Relaxed structures from a DFT study of the aqueous cleavage of the Si-N bond of Si(SiH3)2(NH2)-NHSiH3 (a cluster model of silicon-rich nitride) by HF with H3O⁺; 3 further explicit waters, its parts already together

They can include metastable forms and fragments. Learned potentials proposed many of the starting structures.

The reactants' complex (1 F, 22 H, 2 N, 4 O and 4 Si atoms, charge +1, singlet), relaxed in B3LYP-D4 in a continuum of water:
33
pbc="F F F"
N -1.205 -0.436 -1.17
Si 0.421 -1.277 -0.817
Si -0.161 -3.366 0.084
Si 1.523 -1.366 -2.891
N 1.234 -0.302 0.327
Si 2.466 0.901 0.114
F 0.335 2.474 2.523
O -0.106 -0.189 3.014
O -2.309 -0.055 1.417
O -0.707 2.346 -1.7
O -1.468 2.502 0.943
H -1.06 0.541 -1.504
H -1.784 -0.921 -1.868
H 1.066 -4.197 0.176
H -0.738 -3.187 1.441
H -1.153 -4.046 -0.789
H 1.699 -0.004 -3.455
H 2.846 -2.016 -2.719
H 0.689 -2.176 -3.817
H 0.874 -0.378 1.288
H 3.331 0.477 -1.015
H 3.262 0.998 1.36
H 1.927 2.246 -0.216
H -0.422 2.511 1.812
H 0.113 0.766 3.062
H -0.02 -0.531 3.917
H -1.616 -0.23 2.1
H -3.159 -0.308 1.808
H -1.765 -0.361 -0.292
H -1.253 2.844 -2.329
H 0.208 2.613 -1.888
H -1.903 1.623 1.08
H -1.165 2.502 0.003

The products' complex (1 F, 22 H, 2 N, 4 O and 4 Si atoms, charge +1, singlet), relaxed in B3LYP-D4 in a continuum of water:
33
pbc="F F F"
N -0.72 1.327 -0.795
Si -1.054 -0.435 -1.778
Si -3.074 -0.772 -0.607
Si -0.955 0.624 -3.88
N 0.207 -1.377 1.782
Si 1.751 -1.902 2.603
F -1.22 -1.988 -2.561
O 2.053 2.182 1.776
O 0.398 -0.939 -1.027
O -0.44 1.264 2.235
O 2.615 0.614 -0.396
H 0.181 1.746 -1.049
H 2.277 1.634 0.981
H -2.867 -1.838 0.415
H -4.15 -1.232 -1.524
H -3.563 0.441 0.106
H -2.192 0.335 -4.657
H -0.798 2.104 -3.81
H 0.196 0.08 -4.654
H -0.105 -0.415 2.089
H 2.735 -0.847 2.311
H 1.429 -2.004 4.039
H 2.11 -3.202 2.006
H 1.857 0.032 -0.63
H 0.451 1.698 2.162
H 2.111 3.101 1.476
H -0.576 -2.021 1.954
H 0.696 -1.804 -1.351
H -1.436 2.022 -1.029
H -0.853 1.612 3.039
H -0.721 1.25 0.233
H 0.312 -1.299 0.744
H 3.347 0.009 -0.203

An intermediate (1 F, 22 H, 2 N, 4 O and 4 Si atoms, charge +1, singlet), relaxed in B3LYP-D4 in a continuum of water:
33
pbc="F F F"
N -0.716 -0.031 1.583
Si 0.784 -1.004 1.046
Si 2.797 -0.265 2.009
Si 0.415 -2.774 -0.459
N 0.919 0.366 -0.526
Si 2.316 0.179 -1.638
F 0.512 -2.082 2.379
O -1.638 0.213 -1.857
O -0.285 2.697 0.879
O -3.02 -1.039 0.148
O -1.782 2.916 -1.388
H -1.579 -0.358 1.1
H -0.886 -0.169 2.586
H 2.476 0.335 3.332
H 3.505 0.752 1.188
H 3.702 -1.422 2.225
H 1.338 -3.895 -0.147
H -0.983 -3.251 -0.279
H 0.599 -2.386 -1.882
H 0.032 0.303 -1.068
H 3.094 -0.994 -1.179
H 1.794 -0.048 -3.001
H 3.133 1.406 -1.565
H 0.908 1.316 -0.126
H -2.213 -0.293 -1.235
H -1.769 -0.183 -2.731
H -0.878 2.89 0.108
H -0.417 3.419 1.51
H -0.642 0.997 1.417
H -3.077 -2.008 0.128
H -3.915 -0.731 0.362
H -2.707 3.188 -1.292
H -1.816 1.957 -1.623

An intermediate (1 F, 22 H, 2 N, 4 O and 4 Si atoms, charge +1, singlet), relaxed in B3LYP-D4 in a continuum of water:
33
pbc="F F F"
N 1.691 2.446 1.288
Si 0.639 0.666 1.386
Si 2.557 -0.528 0.699
Si 0.237 0.939 3.692
N -0.496 1.325 0.21
Si -2.143 0.769 0.019
F -0.307 -0.855 1.431
O 0.785 0.51 -2.212
O -0.479 -2.917 -0.303
O -2.538 -1.471 -3.581
O -0.167 -1.833 -2.598
H 2.025 2.656 0.34
H 2.522 2.438 1.889
H 3.149 -1.216 1.882
H 2.223 -1.575 -0.301
H 3.615 0.346 0.121
H 0.882 2.149 4.276
H -1.229 1.047 3.936
H 0.729 -0.245 4.448
H -0.41 2.326 0.024
H -2.837 1.807 -0.784
H -2.862 0.616 1.308
H -2.212 -0.515 -0.714
H -0.408 -2.199 0.366
H 0.32 0.858 -1.407
H 0.557 1.122 -2.929
H 0.238 -3.536 -0.094
H -0.27 -2.277 -1.674
H 1.135 3.256 1.584
H -3.147 -1.244 -2.859
H -2.922 -2.26 -3.997
H 0.223 -0.889 -2.457
H -1.101 -1.718 -2.988
